Computed values

Crystal  Symmetry  System  Functional  Result
sodium thioarsenite  #161  -  vdW-DF-cx  formation energy per atom -0.98 eV per atom
ordered Hf0.5Zr0.5O2  #115  +1.12% shear strain between [110] and [001]  PW91  electron effective mass 0.89 m₀